Simulation summary

[r2SCAN+rVV10] triclinic C4H6Cl2N2OV (space group P-1): elastic stiffness constant C44 = 14.3 GPa, elastic stiffness constant C55 = 13.9 GPa, elastic stiffness constant C66 = 8.9 GPa, elastic stiffness constant C14 = -0.1 GPa, elastic stiffness constant C15 = -2.7 GPa, elastic stiffness constant C16 = -1.2 GPa